Al3Ti (I4/mmm, #139), Co_Al, Al 2b site, D0_22 structure; RPBE (remark: not checked against measurements); E_f − E_f,min for Co sites, Al-rich limit bounded by zero native defect formation energy: 2.05 eV; E_f − E_f,min for Co sites, Ti-rich limit bounded by zero native defect formation energy: 0.38 eV; formation energy above that of the most favorable Co site, for chemical potentials at the middle of their allowed range: 0.85 eV
Sc-doped wurtzite AlN with Sc on 8.33% of cation sites, (0001) film, εxx = εyy = +1%, single SQS cell (Al44Sc4N48); r²SCAN (remark: the same calculation in r2SCAN+rVV10 missed its lab check); ε∞,⊥: 4.40; out-of-plane optical dielectric constant (parallel to c): 4.59
a-Al2O3-coated WSe2 monolayer, O atom (bonded to 4 Al at 1.83 to 2.06 Å; 3.1 Å into the amorphous Al2O3 from the interface) in a stack; r2SCAN ΔSCF on HSE06+D3(BJ) geometries (remark: atoms' shifts narrowly missed their lab check; one small model of the interface); O 1s chemical shift from the average binding energy in the bulk-like region of the amorphous Al2O3: 0.21 eV
gaseous IrH(chd), name: (1,3-cyclohexadiene)hydridoiridium; binary-encounter-Bethe (BEB) theory on Hartree-Fock orbitals with an ωB97M-V threshold (remark: not checked against measurements; Hartree-Fock's electronic state may differ from DFT's); peak electron-impact TICS: 20.9 Å²; electron energy at the peak of the ionisation cross section: 72 eV
reaction Ru(C2H4)(CO)4(g) → Ru(C2H4)(CO)3(g) + CO(g); PBE0-D3(BJ)//ωB97X-D3(BJ) (remark: not checked against measurements); bond dissociation energy (BDE) at 0 K: 1.49 eV
gaseous guan⁺, singlet, rearranged, cation of: the neutral radical of the N,N'-diisopropyl-2-dimethylamidoguanidinato ligand; ωB97X-D3(BJ); d_min(C–H): 1.095 angstrom; shortest C-C distance: 1.479 Å; d_min(C–N): 1.250 angstrom
Si(100) 2×1 with both atoms of every dimer bearing one Cl, etch step (*Si)2(*SiCl)SiCl + HCl(g) → (*Si)(*SiCl)SiCl2 + *SiH (HCl breaking the Si-Si back bond), periodic surface cell, 1.18 nm² in area; transition-state theory on ωB97M-V//r2SCAN+rVV10 with a CCSD(T) cluster correction (remark: r2SCAN+rVV10 missed its lab check on barriers); log10 of the reaction rate per free site (s⁻¹) from the gas at 1 Torr and 25 °C: -26.2; log10 of the reaction rate per free site (s⁻¹) from the gas at 1 Torr and 250 °C: -13.7; log10 of the reaction rate per free site (s⁻¹) from the gas at 1 Torr and 600 °C: -7.0; log10 of the kinetic constant in s⁻¹ for the adsorbed molecule passing over the barrier at 25 °C: -19.9
PdAl2 (Fm-3m, #225); RPBE//rev-vdW-DF2 (remark: counts from a falsely ferromagnetic state of an element); formation energy per atom: -0.60 eV per atom
aqueous-phase [Cu(NH3)3(OH)]+, square planar, doublet; B3LYP-D4/C-PCM with no outer waters; oxygen–hydrogen bond length for the most positive hydrogen: 0.968 angstrom; vibrational zero-point energy: 334.9 kJ/mol; co-ordination number of the copper centre: 4
monoclinic P21/c Hf0.5Zr0.5O2 with uncompensated V_O on 1.56% of the O sites, Hf16Zr16O63 SQS supercell, one configuration, matched to the polar phase's (111) plane at -2% biaxial strain, own lowest-energy orientation; r2SCAN+rVV10 (remark: the monoclinic phase is strongly distorted); mean Born effective charge on Hf atoms: 5.24 e; mean Born effective charge on Zr atoms: 5.15 e; mean Born effective charge on O atoms: -2.64 e
β-Si3N4, Sb_Si, total spin moment of 1 μB in the -2 charge state and 0 μB in the -3 charge state; DD-r2SCAN (remark: it has rearranged away from the named sites; one vibration describes it poorly; such barriers missed their lab check, and real ones can be far lower); electron capture barrier Eb (classical, CCD, initial charge state q = -2): 0.01 eV; Eb (Marcus), electron capture, q = -2: 0.02 eV
gaseous GaMe2(StBu), name: (tert-butanethiolato)dimethylgallium; ωB97M-V without VV10//ωB97X-D3(BJ) (remark: not checked against measurements); mean static electronic polarizability ⟨α⟩: 19.1 Å^3